Calculated properties

crystal  space group  case  theory  remark  result
monoclinic ZrO2  P21/c  Se on O's site, on the O site with 3 Zr neighbours at a mean 2.09 Å, net spin 1 μB at charge +1 and 0 μB at charge 0  DFT-r2SCAN  it has rearranged away from the named sites; one charge is never the lowest (negative U); such barriers missed their lab check, and real ones can be far lower  classical capture barrier from the configuration-coordinate curves (electron capture at charge +1) 0.65 eV; Marcus capture barrier (electron capture at charge +1) 0.92 eV
amorphous In-Zn oxide (In:Zn = 1:2)  -  Zn atom (bonded to 5 O; 3.35 Å from the defect) at interstitial H (charge +1; as a hydroxyl; nearest metals Zn at 2.5 Å, Zn at 2.6 Å, Zn at 2.6 Å, Zn at 2.7 Å and Zn at 2.9 Å)  LAK on r2SCAN geometries  such values missed their lab check; a learned potential made the glass  quadrupole coupling C_Q of ⁶⁷Zn -8.4 MHz
amorphous In-Ga-Zn oxide (In:Ga:Zn = 2:3:1)  -  O atom (bonded to 4 In; 2.50 Å from the defect) at an O vacancy with one H 6.0 Å away (charge -1; as H on metal; the missing O was bonded to 1 In and 2 Ga; the metals nearest to the vacant site are In at 2.0 Å, Zn at 2.3 Å, Ga at 2.5 Å, Ga at 3.0 Å and In at 3.1 Å)  DFT-r2SCAN  such values missed their lab check; a learned potential made the glass; it may ionize in a larger cell; metals trap two of the electrons, and in HSE06 such forms are almost never as stable as charge +1  quadrupole coupling C_Q of ¹⁷O 2.13 MHz; field-gradient asymmetry η 0.66
MgO  Fm-3m  N on O's site, net spin 1 μB at charge +4 and 0 μB at charge +3  DFT-r2SCAN  it has rearranged away from the named sites; the spin is unsure; an unsure charge correction; one charge would lose its carrier to a band; such energies were too low in their lab check  vertical emission energy if radiative (electron capture at charge +4) 4.72 eV; vertical photoionization energy (hole release from charge +4) 0.97 eV
amorphous In-Ga oxide (In:Ga = 1:2)  -  O atom (neighbours Ga at 1.82 Å (which has 4 O), Ga at 1.96 Å (3 O), In at 2.10 Å (5 O); 2.35 Å from the defect) at an O vacancy (charge 0; the missing O was bonded to 1 In and 2 Ga; nearest metals Ga at 1.5 Å, In at 1.9 Å, Ga at 2.4 Å, In at 3.2 Å and Ga at 3.6 Å)  LAK ΔSCF on r2SCAN geometries  not checked against measurements; a learned potential made the glass  core-level O 1s binding-energy shift (relative to its element's mean in the defect-free film) 0.42 eV
amorphous gallium-zinc oxide (2:1 Ga:Zn)  -  O atom (bonded to 3 Ga at 1.85 to 1.89 Å), quenched structure 6, no defects  r2SCAN with semicore states  such values missed their lab check; a learned potential made the glass  quadrupole coupling C_Q of ¹⁷O 5.88 MHz
amorphous SiO2 with one OH group to six Si (modelled as Si36O75H6)  -  reaction Si-OH + HBr → Si-Br + H2O of one molecule with one Si-OH bond, at one 1.61 Å bond picked as typical, with the attacked Si bonded to 4 O, and the leaving O to 1 H and 1 Si at an angle of 121° to the bond, at the transition state  r2SCAN+rVV10  the glass is a bond-switching model; the highest of 2 saddles; a higher saddle may lie on the way  Bader charge of the attacked Si 3.12 e; Bader charge of the leaving O -1.27 e; Bader charge of the molecule's Br -0.66 e; Bader charge of the transferred H 0.61 e
diniobium nitride (Nb$_2$N)  P$\bar{3}$1m  Mg diffusion by exchange with a vacancy, on the Nb sublattice, in a pair with one Nb vacancy  optB86b-vdW on r2SCAN geometries  not checked against measurements  solute-vacancy binding energy (positive if they attract) 0.08 eV